With linear response in PBEsol, we obtain for LiCuAl2 (Fm-3m, #225) an electron-phonon coupling constant of 0.27.